First-principles data

Ga<sub>2</sub>AgLa (space group Cmcm) / DFT (PBEsol) / atomic volume: 20.6 A^3/atom
TiUCsTe<sub>5</sub> (space group Pmma) / HSE06 hybrid DFT / net spin moment: 0.25 μB/atom
Hf3ZrCo2 (space group Pmc21), Rh substituting for Co (next to 5 Hf and 2 Zr), 1 in 8 / HSE06 hybrid DFT (remark: doubtful: it includes the strain energy of another functional's geometry) / substitution energy E<sub>sub</sub>: -1.86 eV
RhNaRb<sub>2</sub>Br<sub>6</sub> (space group P-3m1), neutral Rb vacancy defect, 30-site supercell / r2SCAN meta-GGA / net spin magnetisation per cell: 1 μ_B / largest atomic spin magnetic moment: 0.213 μ_B